Calculated properties

With PET-OMAD-S (machine-learned potential), we obtain for neutral V$_\text{Rh}$ in Li1 Rh2 Si2 [P4/mbm, #127] (pure-element reservoirs, 30-atom supercell) a defect formation enthalpy ΔH$_{f}$ of 2.46 eV.

With PBE, we obtain for neutral V$_\text{N}$ (site 3 of 6) in Hf2 N6 Nb3 Ti1 [P3m1, #156] (pure-element reservoirs, 48-atom supercell) a defect formation enthalpy ΔH$_{f}$ of 2.64 eV.

With MACE-MPA-0+D3(BJ) (machine-learned potential), we obtain for neutral V$_\text{Cl}$ in rocksalt silver chloride (silver-rich, 32 atoms/cell) a defect formation enthalpy ΔH$_{f}$ of 0.91 eV.

Calculations on neutral Al$_\text{In}$ in Al2 In1 N3 [Cmc2$_{1}$, #36] (pure-element reservoirs, 48-atom supercell) with r²SCAN+D3(BJ) (remark: doubtful: it includes the strain energy of another functional's geometry) yield a defect formation enthalpy ΔH$_{f}$ of -2.20 eV.

Calculations on neutral V$_\text{Se}$ (3-fold site) in rhombohedral antimony triselenide [R$\bar{3}$m, #166] (selenium-rich, 35 atoms/cell) with PBE+D3 (remark: doubtful: it includes the strain energy of another functional's geometry) yield a defect formation enthalpy ΔH$_{f}$ of 1.49 eV.

With revTPSS, we obtain for neutral F$_\text{i}$ in Hf1 O8 Zr3 [I$\bar{4}$2m, #121] (pure-element reservoirs, 24-atom supercell) (remark: doubtful: it includes the strain energy of another functional's geometry) a defect formation enthalpy ΔH$_{f}$ of 0.38 eV.

With r²SCAN, we obtain for neutral V$_\text{Si}$ (next to 3 Ge and 1 Sn) in Ge1 Si4 Sn5 [Cm, #8] (pure-element reservoirs, 30-atom supercell) (remark: doubtful: it includes the strain energy of another functional's geometry) a defect formation enthalpy ΔH$_{f}$ of -0.42 eV.

Calculations on neutral V$_\text{In}$ (next to 1 As and 3 P) in Al2 As3 In2 P1 [R3m, #160] (pure-element reservoirs, 32-atom supercell) with PET-OMat-S (machine-learned potential) yield a defect formation enthalpy ΔH$_{f}$ of 3.73 eV.

With r²SCAN, we obtain for neutral Nb$_\text{V}$ in Nb1 O5 V1 [Cm, #8] (pure-element reservoirs, 28-atom supercell) a defect formation enthalpy ΔH$_{f}$ of -1.36 eV.

Calculations on neutral V$_\text{Co}$ in layered LCO [R$\bar{3}$m, #166] (pure-element reservoirs, 28-atom supercell) with PBEsol yield a defect formation enthalpy ΔH$_{f}$ of 2.37 eV.

With PBE, we obtain for neutral Al$_\text{B}$ in MoAlB MAB phase [Cmcm, #63] (pure-element reservoirs, 30-atom supercell) (remark: doubtful: it includes the strain energy of another functional's geometry) a defect formation enthalpy ΔH$_{f}$ of 2.93 eV.

With PET-OMAD-S (machine-learned potential), we obtain for neutral H$_\text{i}$ in Nb1 W2 [I4/mmm, #139] (in-plane strain: -1.6% biaxial, plane: (001), cell size: 27 atoms, μ_Nb at the Nb-rich limit) a defect formation enthalpy ΔH$_{f}$ of 0.11 eV.

With PBEsol, we obtain for a neutral O vacancy (site 2 of 4) in LaYNb2O8 [C2] (24-atom cell, from the pure elements) a defect formation enthalpy ΔH$_{f}$ of 5.79 eV.

Calculations on neutral K$_\text{i}$ in K$_{2}$AlF$_{5}$ (potassium pentafluoroaluminate) [P4/mmm, #123] (pure-element reservoirs, 32-atom supercell) with LDA (remark: doubtful: it includes the strain energy of another functional's geometry) yield a defect formation enthalpy ΔH$_{f}$ of 0.80 eV.

With r²SCAN, we obtain for neutral V$_\text{Sc}$ (site 2 of 3) in Mg1 Sc7 [P$\bar{6}$m2, #187] (scandium-rich, 24 atoms/cell) a defect formation enthalpy ΔH$_{f}$ of 1.77 eV.

With PBE, we obtain for neutral V$_\text{F}$ in LiF (lithium fluoride) [I4/mmm, #139] (in-plane strain: +0.5% biaxial, plane: (001), cell size: 32 atoms, μ_F at the F-rich limit) a defect formation enthalpy ΔH$_{f}$ of 7.02 eV.

With MACE-MPA-0+D3(BJ) (machine-learned potential), we obtain for neutral V$_\text{In}$ in Al1 Ga2 In1 O6 [R3, #146] (pure-element reservoirs, 40-atom supercell) a defect formation enthalpy ΔH$_{f}$ of 7.82 eV.

Calculations on neutral V$_\text{Si}$ (site 1 of 4) in Mo1 Si8 W3 [P2/m, #10] (pure-element reservoirs, 24-atom supercell) with PET-OMat-S (machine-learned potential) yield a defect formation enthalpy ΔH$_{f}$ of 2.33 eV.

Calculations on neutral W$_\text{i}$ in body-centered cubic tungsten (pure-element reservoirs, 32-atom supercell) with GFN1-xTB (tight binding) yield a defect formation enthalpy ΔH$_{f}$ of 12.91 eV.

Calculations on a neutral Ba vacancy in orthorhombic BaCl2 [Pnma] (24-atom cell, Ba-rich) with PBE yield a defect formation enthalpy ΔH$_{f}$ of 9.64 eV.

Calculations on neutral Ge$_\text{Sn}$ (site 1 of 2) in Ge1 O8 Sn3 [Cmmm, #65] (pure-element reservoirs, 48-atom supercell) with AM05 (remark: doubtful: it includes the strain energy of another functional's geometry) yield a defect formation enthalpy ΔH$_{f}$ of 0.34 eV.

With PBEsol, we obtain for neutral V$_\text{Se}$ in Bi$_{2}$O$_{2}$Se (bismuth oxyselenide) [I4/mmm, #139] (pure-element reservoirs, 25-atom supercell) a defect formation enthalpy ΔH$_{f}$ of 2.67 eV.

Calculations on neutral V$_\text{W}$ in a sheet of WS$_{2}$ (tungsten disulfide) (sulfur-rich, 36 atoms/cell) with PBEsol (remark: doubtful: it includes the strain energy of another functional's geometry) yield a defect formation enthalpy ΔH$_{f}$ of 4.23 eV.

With MACE-MPA-0 (machine-learned potential), we obtain for neutral V$_\text{N}$ in epsilon-dititanium nitride (titanium-rich, 24 atoms/cell) a defect formation enthalpy ΔH$_{f}$ of 0.17 eV.